DFT results

At the PBEsol level, a 2D SiGeSeTe sheet with the SnS prototype structure, Si and Te on the upper face and Ge and Se on the lower face (geometry optimization started from a polar phase) (remark: not checked against measurements; another form is lower than the polar one) shows an effective charge of a metal atom over its polar displacement of 7.1 e.
At the LDA level, single-layer SnS-type SnGeTe2 with upper Ge/Te and lower Sn/Te atoms (geometry optimization started from a polar phase) (remark: not checked against measurements) shows an effective charge of a metal atom over its polar displacement of 6.9 e.